{"formula": "adsorbed SiClI on silicon-terminated MoSi2(10-11) (hexagonal polymorph)", "xc": "rev-vdW-DF2", "remark": "the surface itself rearranges", "minimum Si-Si bond length between adsorbate and surface [Å]": 2.38, "minimum bond length from adsorbed-species silicon to surface molybdenum [Å]": 2.49, "minimum bond length from adsorbed-species iodine to surface silicon [Å]": 2.80, "Cl–Si bond length in the adsorbate [Å]": 2.09, "Si–I bond length in the adsorbate [Å]": 2.70}
{"formula": "adsorbed cyclo[CH(SiH2)CHCHCHCH] on C54-phase TiSi2(111) (Si termination)", "xc": "rev-vdW-DF2", "minimum Si-Si bond length between adsorbate and surface [Å]": 2.31, "minimum bond length from adsorbed-species silicon to surface titanium [Å]": 2.83, "minimum bond length from adsorbed-species hydrogen to surface titanium [Å]": 1.95, "longest silicon-hydrogen bond length in the adsorbate [Å]": 1.57, "Si–C bond length in the adsorbate [Å]": 1.93, "longest C-C bond length in the adsorbate [Å]": 1.49}
{"formula": "SiCl2SiCl3 adsorbed on Ni/Si-terminated NiSi(010) (axes b < a < c)", "xc": "rev-vdW-DF2", "minimum Si-Si bond length between adsorbate and surface [Å]": 2.36, "minimum bond length from adsorbed-species chlorine to surface nickel [Å]": 2.29, "longest chlorine-silicon bond length in the adsorbate [Å]": 2.41, "length of the Si–Si bond in the adsorbed state [Å]": 2.36}
{"formula": "SiH3 surface species on a NbSi2(10-12) slab with silicon termination", "xc": "rev-vdW-DF2", "minimum Si-Si bond length between adsorbate and surface [Å]": 2.33, "minimum bond length from adsorbed-species silicon to surface niobium [Å]": 2.86, "minimum bond length from adsorbed-species hydrogen to surface niobium [Å]": 2.04, "longest silicon-hydrogen bond length in the adsorbate [Å]": 1.59}